SnGeO4 (P21/c), neutral Ge-on-Sn antisite, 24-atom cell, from the pure elements; TPSS (remark: doubtful: it includes the strain energy of another functional's geometry); formation energy E_f: 1.2 eV
CoAl5 (P2/m), (001) surface, 6.5 Å film; DFT (PBEsol); mean nearest-neighbour distance: 2.603 Å; vertical distance between the film's topmost and bottommost nuclei: 4.623 Å; minimum interatomic distance: 2.531 Å
rhombohedral KAsF6(11-20) (R-3), film thickness 11.1 Å; DFT (r2SCAN); CBM depth below vacuum: 3.7 eV
alpha-PbO2-type SnO2 (Pbcn); DFT (r2SCAN) (remark: doubtful: it includes the strain energy of another functional's geometry); E_form: -1.9 eV per atom; vs observed: SnO2 (rutile, P42/mnm): formation enthalpy = -138.8 kcal/mol
orthorhombic GeSc2Se2S2 (Imm2); DFT (PBE); atomic volume: 23 Å³/atom
triclinic AlIn3Se4 (P1), free-standing 2D crystal, layer count 1; PBE0@PBE (remark: doubtful); IP: 6.2 eV
trigonal Cd2ZnTe3 (P3m1), substitutional Ga impurity at the Zn site (Ga_Zn), substitution level 1/4; DFT (PBE); unit cell dimension a: 4.617 Å; unit-cell parameter c: 11.25 Å; ⟨d⟩ from the doped site to its 4 NNs: 2.849 Å; relative change in mean atomic volume: 1.661 %
orthorhombic CoNiGeSi(110) (Pmm2), film thickness 6.7 Å; DFT (PBE); workfunction: 4.7 eV
orthorhombic TaNbAsP(010) (Imm2), film thickness 3.4 Å; DFT (PBEsol); surface energy σ: 2.1 J/m²
HfSe2, neutral missing Se atom (v_Se) in a sheet, simulation box of 36 atoms; PBEsol+D3(BJ)-ATM; maximum local spin moment: 0.000 μB
tetragonal PbO (P4/nmm); r2SCAN+rVV10; E_form: -1.3 eV per atom; vs observed: formation enthalpy = -219 kJ/mol (α, tetragonal)
rhombohedral TiCrC2 (R-3m); DFT (PBE); DOS within ~0.4 eV of E_F: 0.578 states/eV per atom